HSE06 predicts that V4ZnC2As (P-6m2) (-0.75% [11-20] uniaxial strain) has a volume of 11.6 A^3/atom.
r2SCAN predicts that Rb2TeSeS4 (P1) has a volume of 31.7 A^3/atom.